Computed values

r2SCAN+rVV10 run on AlAu₂BaSe₄ [I222] finished: Ba 5d contribution to N(EF) in states per eV per Ba atom = 0.035, Au 5d contribution to N(EF) in states per eV per Au atom = 0.32, Al 3p contribution to N(EF) in states per eV per Al atom = 0.039, Se 4p contribution to N(EF) in states per eV per Se atom = 0.34
r2SCAN run on IrMoTi₂ [P4/mmm] finished: Ti 3d contribution to N(EF) in states per eV per Ti atom = 0.41, Mo 4d contribution to N(EF) in states per eV per Mo atom = 1.02, Ir 5d contribution to N(EF) in states per eV per Ir atom = 0.27
r2SCAN run on MgIn6Sn5 [Cmmm] finished: In 5s contribution to N(EF) in states per eV per In atom = 0.14, In 5p contribution to N(EF) in states per eV per In atom = 0.27, Sn 5s contribution to N(EF) in states per eV per Sn atom = 0.084, Sn 5p contribution to N(EF) in states per eV per Sn atom = 0.44
r2SCAN run on GaPtY₂ [P2₁/m] finished: Y 4d contribution to N(EF) in states per eV per Y atom = 0.67, Pt 5d contribution to N(EF) in states per eV per Pt atom = 0.20, Ga 4s contribution to N(EF) in states per eV per Ga atom = 0.028, Ga 4p contribution to N(EF) in states per eV per Ga atom = 0.94
r2SCAN run on AuPtY₂ [Pmc2₁] finished: Y 4d contribution to N(EF) in states per eV per Y atom = 0.74, Pt 5d contribution to N(EF) in states per eV per Pt atom = 0.10, Au 5d contribution to N(EF) in states per eV per Au atom = 0.045
r2SCAN run on AlZrPt₂ [Pnma] finished: Pt 5d contribution to N(EF) in states per eV per Pt atom = 0.14, Zr 4d contribution to N(EF) in states per eV per Zr atom = 0.58, Al 3p contribution to N(EF) in states per eV per Al atom = 0.21
r2SCAN run on In₂Nb₂Ti₃ [C2/m] finished: Ti 3d contribution to N(EF) in states per eV per Ti atom = 0.73, Nb 4d contribution to N(EF) in states per eV per Nb atom = 0.56, In 5s contribution to N(EF) in states per eV per In atom = 0.017, In 5p contribution to N(EF) in states per eV per In atom = 0.23
r2SCAN run on Sn₆Au₅ [C2/m] finished: Au 5d contribution to N(EF) in states per eV per Au atom = 0.085, Sn 5s contribution to N(EF) in states per eV per Sn atom = 0.072, Sn 5p contribution to N(EF) in states per eV per Sn atom = 0.52
r2SCAN run on Ni₅BaGe₃ [Cmcm] finished: Ba 5d contribution to N(EF) in states per eV per Ba atom = 0.34, Ni 3d contribution to N(EF) in states per eV per Ni atom = 0.55, Ge 4s contribution to N(EF) in states per eV per Ge atom = 0.039, Ge 4p contribution to N(EF) in states per eV per Ge atom = 0.34
r2SCAN run on Pt₂CaSi [Pnma] finished: Ca 3d contribution to N(EF) in states per eV per Ca atom = 0.21, Pt 5d contribution to N(EF) in states per eV per Pt atom = 0.20, Si 3p contribution to N(EF) in states per eV per Si atom = 0.33
r2SCAN run on CaMnIn5 [P4/mmm] finished: Ca 3d contribution to N(EF) in states per eV per Ca atom = 0.29, Mn 3d contribution to N(EF) in states per eV per Mn atom = 0.57, In 5s contribution to N(EF) in states per eV per In atom = 0.078, In 5p contribution to N(EF) in states per eV per In atom = 0.29
r2SCAN run on Ni₄SrGe₆ [I4̄2m] finished: Sr 4d contribution to N(EF) in states per eV per Sr atom = 0.26, Ni 3d contribution to N(EF) in states per eV per Ni atom = 0.53, Ge 4s contribution to N(EF) in states per eV per Ge atom = 0.092, Ge 4p contribution to N(EF) in states per eV per Ge atom = 0.33
r2SCAN run on Zn₂NiSr [Cmcm] finished: Sr 4d contribution to N(EF) in states per eV per Sr atom = 0.67, Ni 3d contribution to N(EF) in states per eV per Ni atom = 0.53, Zn 3d contribution to N(EF) in states per eV per Zn atom = 0.010
r2SCAN run on CuFeZrHf [F4̄3m] finished: Hf 5d contribution to N(EF) in states per eV per Hf atom = 0.73, Zr 4d contribution to N(EF) in states per eV per Zr atom = 0.72, Fe 3d contribution to N(EF) in states per eV per Fe atom = 0.58, Cu 3d contribution to N(EF) in states per eV per Cu atom = 0.17
r2SCAN run on Co₂NbTi₅Zr₂ [P4/mbm] finished: Zr 4d contribution to N(EF) in states per eV per Zr atom = 0.98, Ti 3d contribution to N(EF) in states per eV per Ti atom = 1.05, Nb 4d contribution to N(EF) in states per eV per Nb atom = 1.11, Co 3d contribution to N(EF) in states per eV per Co atom = 0.53
r2SCAN run on NiFeP₆ [C2/m] finished: Fe 3d contribution to N(EF) in states per eV per Fe atom = 0.034, Ni 3d contribution to N(EF) in states per eV per Ni atom = 0.083, P 3p contribution to N(EF) in states per eV per P atom = 0.022
r2SCAN run on Sc9InAl2 [P4/mmm] finished: Sc 3d contribution to N(EF) in states per eV per Sc atom = 0.76, In 5s contribution to N(EF) in states per eV per In atom = 0.003, In 5p contribution to N(EF) in states per eV per In atom = 0.15, Al 3p contribution to N(EF) in states per eV per Al atom = 0.17
r2SCAN+rVV10 run on SnCeNa₂Se₄ [P2/m] finished: Ce 5d contribution to N(EF) in states per eV per Ce atom = 0.27, Ce 4f contribution to N(EF) in states per eV per Ce atom = 4.68, Sn 5s contribution to N(EF) in states per eV per Sn atom = 0.82, Sn 5p contribution to N(EF) in states per eV per Sn atom = 0.024, Se 4p contribution to N(EF) in states per eV per Se atom = 0.39
r2SCAN+rVV10 run on CsLiPaTe4 [P21/m] finished: Pa 6d contribution to N(EF) in states per eV per Pa atom = 0.044, Pa 5f contribution to N(EF) in states per eV per Pa atom = 0.76, Te 5s contribution to N(EF) in states per eV per Te atom = 0.004, Te 5p contribution to N(EF) in states per eV per Te atom = 0.072
r2SCAN run on In₂Au₁₅Ba₂ [R3̄m] finished: Ba 5d contribution to N(EF) in states per eV per Ba atom = 0.52, Au 5d contribution to N(EF) in states per eV per Au atom = 0.11, In 5s contribution to N(EF) in states per eV per In atom = 0.073, In 5p contribution to N(EF) in states per eV per In atom = 0.82
r2SCAN run on YMn2Al10 [Cmcm] finished: Y 4d contribution to N(EF) in states per eV per Y atom = 0.50, Mn 3d contribution to N(EF) in states per eV per Mn atom = 0.80, Al 3p contribution to N(EF) in states per eV per Al atom = 0.18
r2SCAN run on ordered Mg₁.₅Cd₁.₅Rh [P6̄2m] finished: Rh 4d contribution to N(EF) in states per eV per Rh atom = 0.47, Cd 4d contribution to N(EF) in states per eV per Cd atom = 0.006
r2SCAN run on AlAu₃Y [P2₁/m] finished: Y 4d contribution to N(EF) in states per eV per Y atom = 0.60, Au 5d contribution to N(EF) in states per eV per Au atom = 0.062, Al 3p contribution to N(EF) in states per eV per Al atom = 0.39
r2SCAN run on Ti4NbNi [P4/mmm] finished: Ti 3d contribution to N(EF) in states per eV per Ti atom = 0.91, Nb 4d contribution to N(EF) in states per eV per Nb atom = 1.41, Ni 3d contribution to N(EF) in states per eV per Ni atom = 0.44
r2SCAN+rVV10 run on In₄As₃S [I4̄2m] finished: In 5s contribution to N(EF) in states per eV per In atom = 0.16, In 5p contribution to N(EF) in states per eV per In atom = 0.13, As 4s contribution to N(EF) in states per eV per As atom = 0.064, As 4p contribution to N(EF) in states per eV per As atom = 0.12, S 3p contribution to N(EF) in states per eV per S atom = 0.12
r2SCAN run on Ru₅CrZr₆ [Immm] finished: Zr 4d contribution to N(EF) in states per eV per Zr atom = 0.38, Cr 3d contribution to N(EF) in states per eV per Cr atom = 1.43, Ru 4d contribution to N(EF) in states per eV per Ru atom = 0.23
r2SCAN run on Pd2SnSb [Pmma] finished: Pd 4d contribution to N(EF) in states per eV per Pd atom = 0.21, Sn 5s contribution to N(EF) in states per eV per Sn atom = 0.084, Sn 5p contribution to N(EF) in states per eV per Sn atom = 0.43, Sb 5s contribution to N(EF) in states per eV per Sb atom = 0.077, Sb 5p contribution to N(EF) in states per eV per Sb atom = 0.39
r2SCAN run on YbNaS₂ [R3̄m] finished: Yb 5d contribution to N(EF) in states per eV per Yb atom = 0.010, Yb 4f contribution to N(EF) in states per eV per Yb atom = 1.40, S 3p contribution to N(EF) in states per eV per S atom = 0.24
r2SCAN run on SrMg9Pd2 [I41/amd] finished: Sr 4d contribution to N(EF) in states per eV per Sr atom = 1.23, Pd 4d contribution to N(EF) in states per eV per Pd atom = 0.16
r2SCAN run on RhFe₄ [I4/mmm] finished: Fe 3d contribution to N(EF) in states per eV per Fe atom = 0.36, Rh 4d contribution to N(EF) in states per eV per Rh atom = 0.15
r2SCAN run on Ca5PtGe2 [I4/mcm] finished: Ca 3d contribution to N(EF) in states per eV per Ca atom = 0.24, Pt 5d contribution to N(EF) in states per eV per Pt atom = 0.037, Ge 4s contribution to N(EF) in states per eV per Ge atom = 0.007, Ge 4p contribution to N(EF) in states per eV per Ge atom = 0.18
r2SCAN run on Co₂Y₂Ge₂C [C2/m] finished: Y 4d contribution to N(EF) in states per eV per Y atom = 0.54, Co 3d contribution to N(EF) in states per eV per Co atom = 0.72, Ge 4s contribution to N(EF) in states per eV per Ge atom = 0.017, Ge 4p contribution to N(EF) in states per eV per Ge atom = 0.23, C 2p contribution to N(EF) in states per eV per C atom = 0.22